Calculated properties

formula, symmetry, case, method, result
RbBa4O4, I4/m, compare: mixture, PBEsol, volume V from the PBE functional revised for solids (PBEsol) 24.36 Å^3/atom; energy of formation ΔE_f (GGA-PBEsol) -2.199 eV/atom; maximum local magnetic moment (PBEsol) 0.00 μ_B
Hf2MnIr, Fm-3m, compare: mixture, PBEsol, volume V from the PBE functional revised for solids (PBEsol) 16.10 Å^3/atom; energy of formation ΔE_f (GGA-PBEsol) -0.596 eV/atom